Crystal & Symmetry & System & Theory & Remark & Result \\
\hline
diamond cubic Si & Fd-3m & C on Si's site next to a vacancy of Si, charge -2, atom: Si with 1 C at 1.86 Å and 3 Si at 2.37 to 2.41 Å, 1.9 Å from the defect & PBEsol ΔSCF on r2SCAN geometries & such values missed their lab check; the ground state's spin is unsure; one k-point can split like atoms by about 0.3 eV; the frozen core may make Si's shifts 10 to 20% too large & ΔE_B(Si 2p) relative to the perfect crystal -0.27 eV \\
aqueous-phase oxidation of the germanium–silicon bond in Ge(SiH3)(OH)2-SiH3 (a model cluster for SiGe) using H2O2 as the oxidant along with HCl & - & microsolvated by 3 additional waters, 1 M etchant with its components preassociated, oxidation via a stepwise route & LC-ωPBE-D3(BJ)/SMD//B3LYP-D4 & this method missed its lab check; the change with temperature is unreliable; ωB97M-V's barriers for Ge and SiGe are far above those from measured etch rates & decadic logarithm of the Eyring–Polanyi rate per bond in s⁻¹ at 80 °C with the pre-formed etchant complex at 1 mol dm⁻³ -5.3 \\
the reaction Ir(CH3C(O)CC(CH3)O)(CO)2* → Ir(CO)2* + CH3C(O)CC(CH3)O* on Ir(211) & - & - & harmonic transition-state theory on optB88-vdW//rev-vdW-DF2 & the same calculation in rev-vdW-DF2 missed its lab check on barriers & log10 of the forward rate constant in s⁻¹ at 200 °C 8.8; log10 of the forward rate constant in s⁻¹ at 300 °C 9.5; log10 of the forward rate constant in s⁻¹ at 400 °C 9.9; log10(k_rev/s⁻¹) at 300 °C, per site at unit coverages 4.1 \\
(111)-oriented CoSi2 with a bare surface ending in the atomic planes Si, Co, Si & - & N atom (bonded to 2 C and Hf, and to Si of the surface; one of 3 alike) of intact adsorbed Hf(NEtMe)4, surface concentration Γ = 0.91 nm⁻² & RPBE ΔSCF on r2SCAN+rVV10 geometries & not checked against measurements & core-level N 1s binding-energy shift (relative to N bonded to 2 C and Hf in gaseous Hf(NEtMe)4, after adding the adsorbate-free surface's work function) 1.25 eV \\
hexafluorobutadiene adsorbed on bare Ge(100), with buckled dimers (p(2×2)) & - & coverage 0.78 per nm², intact & r2SCAN+rVV10 & - & adsorbate net charge from Bader analysis -0.89 e; VL shift upon adsorption 0.52 eV \\
substrate-free brookite-type TiO2 film ((100) orientation, 6 cation layers) & - & indexed with a = 9.2 Å, b = 5.4 Å, c = 5.1 Å, coverage of 1 HF per 28 Å² on each surface & r2SCAN+rVV10 & not checked against measurements; these methods wrongly put other TiO2 phases below rutile & energy relative to bulk rutile (P42/mnm) and isolated HF at 0 K 85.1 meV per cation; parent-crystal energy referenced to the bulk P42/mnm rutile phase -15.8 meV per cation \\
Σ9 (114)[1-10] symmetric tilt grain boundary in CsCl-type IrAl & - & - & GGA-PBEsol & not checked against measurements & W_sep 4.24 J/m^2 \\
amorphous phase of InGaZnO4 (270 K/ps quench) & - & Zn atom (bonded to 6 O; 2.37 Å from the defect) at interstitial H (charge +1; as a hydroxyl; nearest metals Zn at 2.4 Å, Zn at 2.5 Å, Ga at 2.6 Å, In at 2.8 Å and Zn at 2.8 Å) & r²SCAN & not checked against measurements; a learned potential made the glass; includes a lasting rearrangement of the glass; without the cell's charged background, about 0.2 eV higher per unit of positive charge; with the core hole its sign may differ & Zn 1s binding energy shift in the initial-state approximation, relative to the Zn mean in the pristine film -0.17 eV; initial-state ΔBE(Zn 1s) vs. the same atom without the defect 0.01 eV \\
Mo & Im-3m & Li migration by the vacancy mechanism, on Mo's site, paired with a vacancy of Mo & r²SCAN & - & QTAIM (Bader) net atomic charge of Li at the saddle point 0.83 e; transition-state lithium magnetic moment 0.0 μ_B; relaxation volume at the saddle point -7.6 Å3; minimum Li-Mo distance at the transition state 2.70 Å \\
clean TiN(100) & - & reaction [C4H9S]* + W(CO)6 → [C4H9S]W(CO)5* + CO at a full inhibitor layer of butanethiol (bound by BuSH → C4H9S* + ½ H2; 5.6 per nm²), at a gas pressure of 10 Pa, in a 1.78 nm² simulation cell & transition-state theory on r2SCAN+rVV10 & not checked against measurements; from a constrained structure, not a true saddle; its electronic state is in doubt; the final products' energy is unknown; the reference layer relaxed to a lower form; with estimated vibrations & log10 of the net rate per site in s⁻¹ at 150 °C, ignoring competing reactions -58.4; log10 of the net rate per site in s⁻¹ at 250 °C, ignoring competing reactions -47.6; log10 of the net rate per site in s⁻¹ at 350 °C, ignoring competing reactions -40.3 \\
La_Zr substitutional defect in the TiN(001)/m-ZrO2(010)/TiN(001) heterostructure with 5.5 O/nm² in excess & - & within the monoclinic ZrO2 layer, d = 10.8 Å from the electrode's outermost plane, interface 1, 7 O neighbours, 9.2×10¹³ cm^-2 & LAK & one site in one model & charge state at the electrode Fermi level -1 e; defect-induced gain in Bader electrons of the electrode -0.33; Q_Bader(La) 2.17 e \\
H2S adsorbed on GaAs(100)-(2×2), ending in As-S pairs & - & undissociated, 0.78 molecules/nm² & r2SCAN+rVV10 & - & adsorbate net charge from Bader analysis 0.00 e; VL shift upon adsorption -0.08 eV \\
aqueous [Ru(C6H4N3)(H2O)5]⁺ & - & octahedral, singlet, ligand bound by 1 ring N; ligand, in any protonation state: benzotriazole & B3LYP-D4/C-PCM with no outer waters & - & length of the O–H bond to the most positive H atom 0.972 Å; zero point energy E_ZP 585.0 kJ/mol; ligancy of Ru 6 \\
α-Al2O3 & R-3c, No. 167 & Be substituting for Al (BeAl), charge state -1, off-center Be, free-carrier scattering neglected, defect concentration 1×10²⁰ cm⁻³ & PBEsol (partly with r2SCAN force constants) + T-matrix and Boltzmann transport & the same calculation in r2SCAN missed its lab check on dopants that give free carriers; the defect's scattering is probably a little low & phonon thermal conductivity normal to the c-axis at 300 K 31.9 W m-1 K-1; κ_ph(300 K) along c 31.1 W m-1 K-1 \\
gaseous IrCp(SMe2) & - & name: (cyclopentadienyl)(dimethyl sulfide)iridium & ωB97M-V//ωB97X-D3(BJ) & not checked against measurements; spin-contaminated & vertical electron detachment energy of the anion 0.79 eV \\
β-Si3N4(0001) with 6.0 surface NH2 and 6.0 surface NH species per square nanometre & - & reaction N-H* + SiMe3(NHSiMe3) → N-SiMe3* + SiMe3(NH2) (first ligand exchange), in-plane supercell area 1.50 nm² & HSE06-D3(BJ)//r2SCAN+rVV10 & r2SCAN+rVV10 missed its lab check on barriers & energy barrier measured from the adsorbed state 2.15 eV; transition-state energy relative to the separated reactants 1.40 eV; activation energy of the reverse reaction starting from the adsorbed products 2.28 eV; effective energy barrier including the desorption step (largest climb from any state to any later state) 2.15 eV \\